Computed values

1. cesium tetrachloromercurate [#62]: DFT-r2SCAN elastic constant C44 1.2 GPa